Crystal & Symmetry & Case & measured & Functional & Result \\
\hline
ZnAlSbTe & Pmc21 & - & - & r2SCAN & density 4.89 g/cm³; energy above competing phases 9 meV/atom; cohesive energy 2.88 eV/atom \\
vanadium cobalt arsenide (VCoAs) & Pnma & - & - & PBEsol & density 8.27 g/cm³; energy above competing phases -15 meV/atom; states at Fermi level 0.53 per eV per atom \\
ruthenium iridium telluride (RuIr$_2$Te$_6$) & C2/m & - & - & HSE06 & density 9.85 g/cm³; energy above competing phases 20 meV/atom \\
Ga$_2$GeTe & I$\bar{4}$2d & - & - & r2SCAN & density 5.31 g/cm³; energy above competing phases -20 meV/atom; cohesive energy 3.20 eV/atom \\
Cu$_2$ZnSnTe$_2$Se$_2$ & C2 & - & - & r2SCAN & density 5.83 g/cm³; energy above competing phases 35 meV/atom; cohesive energy 3.13 eV/atom \\
Ge3Ir2Te3 & R-3 & - & - & r2SCAN & density 8.95 g/cm³; energy above competing phases -44 meV/atom; cohesive energy 4.49 eV/atom \\
Bi$_2$GeO$_5$ & Cmc2$_1$ & - & - & r2SCAN+rVV10 & density 8.26 g/cm³; energy above competing phases -1 meV/atom; cohesive energy 4.52 eV/atom \\
sodium copper gallium oxide (Na$_4$Cu$_3$GaO$_8$) & P2/m & - & - & r2SCAN+U & density 4.57 g/cm³ \\
intermetallic PdBi & P2$_1$/c & - & PdBi (sobolevskite, P63/mmc): density 11.88 g/cm³ (X-ray density) & PBEsol & density 12.59 g/cm³; energy above competing phases -35 meV/atom; states at Fermi level 0.45 per eV per atom \\
KBS$_2$ & R$\bar{3}$c & - & - & r2SCAN & density 1.90 g/cm³; energy above competing phases -51 meV/atom; cohesive energy 4.26 eV/atom \\
tantalum vanadium boride (TaVB$_3$) & Cmcm & - & - & r2SCAN & density 9.52 g/cm³; energy above competing phases 59 meV/atom; cohesive energy 7.01 eV/atom; states at Fermi level 0.38 per eV per atom \\
hafnium tantalum silicide (HfTa$_3$Si$_2$) & Fmm2 & - & - & r2SCAN & density 13.02 g/cm³; energy above competing phases 34 meV/atom; cohesive energy 7.24 eV/atom; states at Fermi level 0.54 per eV per atom \\
lanthanum copper silicide (LaCuSi) & P6$_3$/mmc & - & - & r2SCAN+rVV10 & density 6.00 g/cm³; energy above competing phases -39 meV/atom; cohesive energy 5.06 eV/atom; states at Fermi level 0.28 per eV per atom \\
L12 Ti$_3$Al & Pm$\bar{3}$m & - & Ti3Al (P63/mmc): density 4.2 g/cm³ & r2SCAN & density 4.27 g/cm³; energy above competing phases 28 meV/atom; states at Fermi level 0.95 per eV per atom \\
actinium tin selenide (Ac$_3$SnSe$_2$) & P$\bar{3}$m1 & - & - & r2SCAN+rVV10 & density 7.70 g/cm³; energy above competing phases 53 meV/atom; cohesive energy 5.13 eV/atom; states at Fermi level 0.38 per eV per atom \\
Zr2N2S & P63/mmc & - & - & vdW-DF3-opt2 & density 5.58 g/cm³; energy above competing phases -175 meV/atom \\
scandium indium oxide (Sc$_2$In$_4$O$_9$) & P$\bar{3}$c1 & - & - & r2SCAN+rVV10 & density 6.23 g/cm³; energy above competing phases 38 meV/atom; cohesive energy 5.50 eV/atom \\
Cs$_2$GeCl$_6$ & Fm$\bar{3}$m & - & density 3.45 g/cm³ ((NH4)2PtCl6 type, single crystal) & rev-vdW-DF2 & density 3.45 g/cm³; energy above competing phases -66 meV/atom \\
lanthanum ruthenium germanide (La$_2$Ru$_3$Ge$_5$) & Ibam & - & - & r2SCAN & density 8.40 g/cm³; energy above competing phases 14 meV/atom; cohesive energy 5.30 eV/atom; states at Fermi level 0.18 per eV per atom \\
BeZnSi$_2$P$_4$ & I$\bar{4}$2m & - & - & r2SCAN & density 2.99 g/cm³; energy above competing phases 29 meV/atom; cohesive energy 3.92 eV/atom \\
hexagonal Ni$_2$P & - & - & density 7.33 g/cm³ (hexagonal) & r2SCAN & density 7.54 g/cm³; energy above competing phases 33 meV/atom; cohesive energy 4.72 eV/atom; states at Fermi level 0.64 per eV per atom \\
cadmium ruthenium oxide (CdRuO$_4$) & P2/c & - & - & r2SCAN & density 6.24 g/cm³; energy above competing phases 77 meV/atom; cohesive energy 4.16 eV/atom \\
CaGaP & Pnma & - & - & r2SCAN & density 3.59 g/cm³; energy above competing phases 12 meV/atom; cohesive energy 3.71 eV/atom; states at Fermi level 0.05 per eV per atom \\
Li2Mg5Si4O14 & P-1 & no spin & - & r2SCAN+U & density 2.91 g/cm³ \\
NdSiBr & P$\bar{3}$m1 & - & - & HSE06 & density 4.90 g/cm³; energy above competing phases -11 meV/atom \\
calcium beryllium nitride (Ca$_2$BeN$_2$) & P2$_1$/c & - & - & r2SCAN & density 2.98 g/cm³; energy above competing phases 86 meV/atom; cohesive energy 4.58 eV/atom \\
SrAu5Zn & I-4m2 & - & - & r2SCAN & density 13.74 g/cm³; energy above competing phases 16 meV/atom; cohesive energy 3.36 eV/atom; states at Fermi level 0.32 per eV per atom \\
NdFe2Ge2 & #139 & - & - & r2SCAN & density 7.59 g/cm³; energy above competing phases 6 meV/atom; states at Fermi level 0.42 per eV per atom \\
Bi2Sb2Se3 & R-3m & - & - & optB86b-vdW & density 7.21 g/cm³; energy above competing phases 4 meV/atom; states at Fermi level 0.03 per eV per atom \\
technetium manganese germanide (Tc$_2$MnGe) & Fm$\bar{3}$m & - & - & r2SCAN & density 9.96 g/cm³; energy above competing phases -90 meV/atom; cohesive energy 5.11 eV/atom; states at Fermi level 0.53 per eV per atom \\
PrPd2Ga3 & #191 & - & - & r2SCAN & density 8.64 g/cm³; energy above competing phases 19 meV/atom; states at Fermi level 0.36 per eV per atom \\
Mo5GaC2 & Immm & - & - & r2SCAN & density 9.25 g/cm³; energy above competing phases 147 meV/atom; cohesive energy 5.80 eV/atom; states at Fermi level 0.61 per eV per atom \\